{"compound": "GeRuSi(001) slab", "space_group": "P4/nmm, no. 129", "system": "21.5 Å thin film", "method": "r²SCAN+SOC", "specific surface energy [J/m^2]": 1.2}
{"compound": "Hg8S3SeTe4", "space_group": "C2, no. 5", "method": "Stillinger-Weber (force field)", "atomic volume [A^3/atom]": 29}
{"compound": "CHf2Se(11-20) slab", "space_group": "R3m, no. 160", "system": "5.1 Å thin film", "method": "r2SCAN meta-GGA", "average nearest-neighbor distance ⟨d_NN⟩ [angstrom]": 2.285, "extent of the slab's atomic coordinates along the surface normal [angstrom]": 4.382, "minimum nearest-neighbour distance [angstrom]": 2.126}
{"compound": "F6MgMn2(10-11) slab", "space_group": "R-3, no. 148", "system": "9.2 Å thin film", "method": "LDA+U", "remark": "doubtful: it includes the strain energy of another functional's geometry", "specific surface energy [J/m^2]": 0.6}
{"compound": "B19 AuTi(100) slab", "system": "13.8 Å thin film", "method": "r2SCAN meta-GGA", "average nearest-neighbor distance ⟨d_NN⟩ [angstrom]": 2.789, "extent of the slab's atomic coordinates along the surface normal [angstrom]": 11.53, "minimum nearest-neighbour distance [angstrom]": 2.754}
{"compound": "AlB2-type B2V", "space_group": "P6/mmm, no. 191", "system": "vanadium-site La, 1/8 substitution", "method": "DFT-LDA", "remark": "doubtful: it includes the strain energy of another functional's geometry", "ΔE_sub [eV]": 6.9}
{"compound": "Ac2MgO4", "space_group": "I4/mmm, no. 139", "system": "O-site P (next to 2 Mg), 1/20 substitution", "method": "r2SCAN meta-GGA", "net spin magnetisation per cell [μB]": 1, "highest spin magnetic moment among all atomic sites [μB]": 0.397}
{"compound": "LiC2HO2(010) slab", "space_group": "P-1, no. 2", "system": "9.4 Å thin film", "method": "HSE06@PBE", "theoretical bandgap [eV]": 4.5}